Simulation summary

Formula  Space group  Case  Functional  Remark  Electron band mass [m₀]  experiment
LiZnCdGaSe₄  I4̄  -  PBEsol  -  0.14  -
monoclinic WO₃  P2₁/c  +4.5% shear deformation between [010] and [001]  HISS  -  0.44  unstrained WO3 (P21/c): electron mass 0.9 m_e (298 K, approximate value)
tetragonal CaTiO₃  -  -0.75% strain applied along the [110] axis  HSE06  doubtful  0.78  -
SrAsH  R3m  under biaxial strain of +1.5% in the (0001) plane  HSE06  -  0.38  -
C₆H₂Br₂N₂O  P2₁2₁2₁  P = 4 GPa  r²SCAN+D3(BJ)  -  3.22  -
Zn₂SSe  R3m  P = 1.5 GPa  r2SCAN  -  0.17  -
sodium scandium indium chloride Na₂ScInCl₆  R3  R3 ordered phase, 50% dissimilar pairs  r2SCAN  doubtful  6.46  -
Li2CdSnS4  I-42m  -  vdW-DF3-opt2  -  0.23  -
C₄H₁₀Se  P1  under biaxial strain of +0.5% in the (010) plane  rVV10  doubtful  0.93  -
HgCd4SSe4  R3m  on the lattice of HgZn4SSe4  r2SCAN  -  0.09  -
Ga₂In₂Te₅Se  P1  -  AM05  -  0.11  -
titanium tin platinum sulfide TiSnPtS₆  R3  under biaxial strain of +2% in the (0001) plane  TASK  doubtful  1.34  -
Zn₂SiO₄ phase II  -  -3% strain along [001], no Poisson relaxation  PBEsol  -  0.34  -
rubidium iron gallium fluoride RbFeGaF₆  P312  -  LDA+U  -  0.57  -
CF₄  C2/c  -  r²SCAN+rVV10  -  0.67  -
sodium magnesium mercury fluoride Na₂MgHgF₆  R3  R3 ordered phase, 77% dissimilar pairs  rMS-RPBEl  -  0.74  -
MgCN2  R-3m  -  mBJ  -  1.00  -
lithium tin bromide Li₂SnBr₆  P3̄1m  -  TASK  doubtful  0.88  -
Ba2SrTi3O9  Cm  -  PBEsol  -  0.77  -
silver niobium oxide AgNbO₃  R3̄  -  revTPSS  -  1.74  -
MgCdZn2S4  I-42m  -  HSE06  -  0.21  -
Ga3AlN2P2  Pm  -  SCAN+rVV10  -  0.17  -
Sc₆AsN₅  P31m  -  LDA  doubtful: it relaxed to a cell whose proportions differ from the given one's by over 8%  0.76  -
C₄Cl₃CoO₄Si  R3  P = 4.5 GPa  HSE06+D3  -  3.55  -